Simulation summary

KAgCl3 (space group C2/c) | PET-OMat-S (machine-learned potential) (remark: doubtful: it relaxed to a cell whose proportions differ from the given one's by over 8%) | Debye temperature derived from elastic moduli: 140.5 K